With LDA, we obtain for Cd3S2Se [I-4m2, no. 119] a Voigt–Reuss–Hill shear modulus of 17.59 GPa, a Hill-averaged Young's modulus of 48.18 GPa, an elastic stiffness coefficient c11 of 91.40 GPa, an elastic stiffness coefficient c12 of 38.83 GPa and an elastic stiffness coefficient c13 of 54.68 GPa. Calculations on Al3As2Sb [I-4m2] (on the lattice of Ga3As2Sb) with PBEsol yield a Voigt–Reuss–Hill shear modulus of 35.00 GPa, a Hill-averaged Young's modulus of 89.86 GPa, an elastic stiffness coefficient c11 of 123.8 GPa, an elastic stiffness coefficient c12 of 31.34 GPa and an elastic stiffness coefficient c13 of 53.61 GPa. Calculations on Fe7Co6Ni [P2/m] with PET-OMat-S (machine-learned potential) yield a Voigt–Reuss–Hill shear modulus of 60.20 GPa and a Hill-averaged Young's modulus of 161.7 GPa. With PET-OMAD-S (machine-learned potential), we obtain for Mg2Zn2SeTe3 [R3m, no. 160] a Voigt–Reuss–Hill shear modulus of 15.34 GPa, a Hill-averaged Young's modulus of 41.16 GPa, an elastic stiffness coefficient c11 of 69.16 GPa, an elastic stiffness coefficient c12 of 33.05 GPa, an elastic stiffness coefficient c13 of 28.06 GPa and an elastic stiffness coefficient c33 of 73.60 GPa.